Computed values

formula & space group & case & functional & remark & result \\
\hline
CaMnSi(100) slab & P4/nmm & film thickness 5.8 Å & PBEsol & - & magnetic moment per atom 0.64 μB per atom \\
In$_{2}$Al$_{5}$(100) slab & C2/m & film thickness 13.4 Å & RPBE & doubtful & mean density of states in a window of roughly ±0.2 eV centred on E$_{F}$ 0.450 states/eV per atom \\
hcp Cd(10$\bar{1}$1) slab & - & film thickness 7.1 Å & PBE & doubtful: the cells may differ in a second way, such as a distortion that only some of them made, so their differences needn't come from the stated change & mean density of states in a window of roughly ±0.2 eV centred on E$_{F}$ 0.390 states/eV per atom \\
SnSi$_{5}$C$_{6}$ & P3m1 & - & revPBE+D3(BJ) & doubtful: it includes the strain energy of another functional's geometry & enthalpy of formation -0.07 eV per atom \\
Ni$_{3}$In$_{2}$Sb$_{2}$ & Cm & - & r²SCAN & - & mean density of states in a window of roughly ±0.2 eV centred on E$_{F}$ 0.442 states/eV per atom \\
BiSb$_{3}$Te$_{6}$ & Cm & isolated sheet, 2L & PBE+D3(BJ) & - & mean NN distance 2.905 angstrom; thickness between the outermost atoms 9.750 angstrom; mean interlayer distance 6.125 angstrom \\
BiTeCl & P63mc & sheet, 2 layers & LDA & doubtful & ionization energy 7.10 eV \\
β-Si3N4 & P63/m & C substituting for N (site 1 of 2), 1 in 24 & PBE & - & cell spin magnetic moment 1 μB; maximum local spin moment 0.228 μB \\
CdHgS2 & - & (11-20) film, about 8 Å thick, with Te for the outermost S & PBE & - & ionization energy 5.31 eV \\
CaPd$_{2}$As$_{2}$(100) slab & I4/mmm & film thickness 6.4 Å & PBEsol & - & vacuum work function 4.13 eV \\
Pd$_{3}$PtSiGe$_{3}$ & Imm2 & - & PET-OMAD-S (machine-learned potential) & - & atomic volume 15.1 Å^3/atom \\
AgAl & R-3m & neutral Al vacancy, 32-atom cell, Al-rich & MACE-MPA-0 (machine-learned potential) & - & formation energy 0.53 eV \\
W2MoN3 & Cm & (010) surface, 5.7 Å film & PBE & - & surface energy σ 1.73 J/m2 \\
Sn3Si7 & I-4m2 & Al substituting for Sn (next to 4 Sn), 16.7% Al & PBEsol & - & mean density of states in a window of roughly ±0.4 eV centred on E$_{F}$ 0.144 states/eV per atom \\
IrCoAl2 & P4/mmm & (110) surface, 6.2 Å film & PBEsol & - & mean NN distance 2.470 angstrom; slab thickness between the outermost nuclei 4.285 angstrom; closest atom–atom distance 2.389 angstrom \\
AgAsO$_{2}$(001) slab & C2 & film thickness 12.6 Å & WC & - & electron affinity (EA) 2.93 eV \\